We ran r²SCAN+rVV10 on HgPo (space group P63/mmc) and found that its volumetric mass density is 11.27 g/cm³, its cohesive energy per atom is 1.54 eV atom⁻¹ and its Fermi-level density of states is 0.459 per eV per atom. As measured, HgPo (halite type, Fm-3m) has a density of 11.1 g/cm³.

When the potassium palladium hydride K2PdH3 (space group Immm) is calculated with DFT (r2SCAN), the atomic volume is 17 Å³ per atom.

We ran r²SCAN+rVV10 on BaNb2O3N2 (space group C2/m) and found that its volumetric mass density is 6.03 g/cm³, its energy relative to competing phases is 56 meV/atom and its cohesive energy per atom is 6.61 eV atom⁻¹.

When the bismuth scandium fluoride BiScF6 (space group R-3) is calculated with hybrid DFT (HSE06), the calculated band gap is 6.8 eV.

We ran DFT (r2SCAN) on OsP2O (space group P21/m) and found that its magnetic moment is 0.0 μ_B/atom.

We ran Boltzmann equation in r²SCAN+rVV10, with Mg's mass set to 190 on Y2MgCBr4 (space group P-3m1) (temperature: 300, mass of: Mg, mass: 190.0) and found that its relative coherence contribution to the lattice thermal conductivity at room temperature (BTE, r2SCAN, one element's mass changed) is 2 %, its four-phonon contribution to the total scattering rate of heat-carrying phonons at room temperature with one element's mass modified (BTE, r2SCAN) is 6 % and its mean free path Λ_50 at which the normalized cumulative κ_lat reaches 0.5 (r²SCAN BTE, one element's mass modified, T = 300 K) is 33.1 nm.

When Bi2O2(C4O4) (space group P-1) is calculated with r²SCAN+rVV10, the atomic volume is 14 Å³ per atom.

We ran DFT (r2SCAN) on the barium aluminum arsenide Ba3Al2As4 (space group Pnma) and found that its static ε_r is 18.

When the lithium beryllium antimonide LiBeSb (space group F-43m) is calculated with DD-r²SCANH with spin-orbit coupling, the calculated band gap is 1.4 eV.

When the strontium tin nitride Sr3Sn2N2 (space group P2_1/m) is calculated with DFT (r2SCAN), the volumetric mass density is 4.99 g/cm³, the energy relative to competing phases is 22 meV/atom, the cohesive energy per atom is 3.78 eV atom⁻¹ and the Fermi-level density of states is 0.19 per eV per atom.

When C2H4O2N2 (space group P-1) is calculated with r²SCAN+D4, the magnetic moment is 0.0 μ_B/atom.

When SrZn2Sb2 (space group P-3m1) is calculated with r²SCAN+rVV10, the magnetic moment is 0.0 μ_B/atom.

When SiAsH (space group P2_1/m) is calculated with DFT (r2SCAN), the electron band mass is 0.34 m_e.

When the lithium tungsten oxide Li3WO4 (space group P-1) is calculated with DFT (r2SCAN), the volumetric mass density is 6.20 g/cm³, the energy relative to competing phases is 44 meV/atom and the cohesive energy per atom is 5.31 eV atom⁻¹.

We ran hybrid DFT (HSE06) on BiMgO(BO3) (space group Pnma) and found that its magnetic moment is 0.0 μ_B/atom.

We ran r²SCAN+rVV10 on LiBeF3 (space group C2/c) and found that its magnetic moment is 0.0 μ_B/atom.